a learned potential predicts that amorphous SiO2-Al2O3-SrO-Y2O3 (21.5 mol% Al2O3, 21.5 mol% SrO and 5.1 mol% Y2O3, balance SiO2) has a density of 3.089 g/cc, a total atomic number density of 71.04 atoms/nm³ and an average cation CN of 4.773.